First-principles data

We ran HSE on a vacancy of Zr in monoclinic ZrO2 (space group P21/c) (charge -3, spin 1/2, about C1 symmetry, nucleus: Zr with 7 O at 1.92 to 2.32 Å, 2.12 Å from the atom with the most spin) (remark: this charge is never the stable one; the isotropic part lacks core polarization) and found that its axial hyperfine parameter b of ⁹¹Zr (defined by A∥ = a + 2b) is -1.40 MHz.
When a vacancy of O in HfZrO4 (space group Pc) (polar orthorhombic phase, Hf and Zr in alternate (001) planes, charge -1, spin 1/2, on the O site with 2 Hf and 2 Zr at a mean 2.19 Å, about C1 symmetry, nucleus: Zr with 6 O at 2.10 to 2.42 Å, with the most spin) is calculated with HSE (remark: hardly checked against measurements for such a metal; the orbital term is left out, and may be large; the isotropic part lacks core polarization), the axial hyperfine parameter b of ⁹¹Zr (defined by A∥ = a + 2b) is 7.42 MHz.